Simulation summary

* gas-phase ion-pair formation e⁻ + TaO(OMe) → TaO⁻ + OCH3⁺ (rearranged) + e⁻: ωB97M-V//ωB97X-D3(BJ) (remark: not checked against measurements; spin-contaminated) thermochemical threshold energy at 0 K 10.93 eV
* Cu (copper) [Fm-3m], chlorine interstitial at an edge dislocation with Burgers vector b = 1/2⟨110⟩, Burgers vector 1/2⟨110⟩, line along ⟨112⟩, glide plane (111), one defect per 8.7 Å of line: RPBE on PBEsol geometries (remark: the same calculation in r2SCAN missed its lab check) binding energy to the dislocation (positive if they attract) 1.77 eV
* monoclinic hafnium dioxide [P2_1/c], point defect Sn(Hf), charge -2, no free-carrier scattering, 1e20 defects/cm³: PBEsol (partly with r²SCAN force constants) + T-matrix and Boltzmann transport (remark: the same calculation in r2SCAN missed its lab check on dopants that give free carriers; the host's anharmonic force constants fit less well than usual) mean phonon-defect scattering rate from the mass change alone (1.5 THz) 0.14 ns⁻¹, mean phonon-defect scattering rate from the mass change alone (2 THz) 0.50 ns⁻¹, mean phonon-defect scattering rate from the mass change alone (3 THz) 3.5 ns⁻¹, mean phonon-defect scattering rate from the mass change alone (4 THz) 15 ns⁻¹, mean phonon-defect scattering rate from the mass change alone (6 THz) 25 ns⁻¹, mean phonon-defect scattering rate from the mass change alone (8 THz) 28 ns⁻¹
* interstitial H in amorphous In-Ga-Zn-O with an In:Ga:Zn atomic ratio of 1:1:4, 156-atom sample no. 4: r²SCAN + transition-state theory (remark: a learned potential made the glass; the activation energy is too high, to judge by measurements) log10 of the defect's diffusivity in cm²/s (at 100 °C, Fermi level at the conduction band minimum, with trapping at charge -1) -13.6, log10 of the defect's diffusivity in cm²/s (at 200 °C, Fermi level at the conduction band minimum, with trapping at charge -1) -11.2, log10 of the defect's diffusivity in cm²/s (at 300 °C, Fermi level at the conduction band minimum, with trapping at charge -1) -9.6, log10 of the defect's diffusivity in cm²/s (at 400 °C, Fermi level at the conduction band minimum, with trapping at charge -1) -8.5
* gaseous AlMe2(iBu), name: isobutyldimethylaluminium: CCSD(T)//ωB97X-D3(BJ) (remark: not checked against measurements; the ion is at best metastable) adiabatic electron affinity 0.04 eV, anion vertical detachment energy 0.72 eV
* gaseous MeCH=NH, name: ethanimine: r²SCAN-D4//ωB97X-D3(BJ) adiabatic ionization energy 9.15 eV
* CuAl [C2/m], anti-site disordering, long-range order parameter 0.76, where 1 is ordered and 0 random: r²SCAN on PBEsol geometries density of states at the Fermi level 0.21 states/(eV atom), energy above the perfect crystal 0.074 eV/atom
* β-silicon nitride, point defect Sb(N), on the N site with 3 Si neighbours at a mean 1.74 Å, net spin 1 μB at charge +1 and 0 μB at charge 0: HSE06 (remark: it has rearranged away from the named sites; one charge is never the lowest (negative U); such energies were too low in their lab check) vertical emission energy if radiative (electron capture at charge +1) 2.70 eV, vertical photoionization energy (electron release from charge 0) 5.10 eV, vertical emission energy if radiative (hole capture at charge 0) 0.67 eV, vertical photoionization energy (hole release from charge +1) 3.06 eV